Simulation summary

r²SCAN+DMFT at 600 K with J = 0.74 eV, paramagnetic predicts that tetragonal CrNb12O10 (P4/mmm, tetragonal) (j: 0.74, double counting: following, bands: r2scan, kelvin: 600) has an Eg (DMFT, paramagnetic) of 0.0 eV, a largest long-lived local moment of the paramagnet along a single axis from dynamical mean-field theory of 1.70 μB and a largest instantaneous local magnetic moment along one axis from DMFT of 2.63 μB.
r²SCAN gives trigonal Cu2Zn3O4 (P-3m1, trigonal) a formation energy of -1.1 eV atom⁻¹.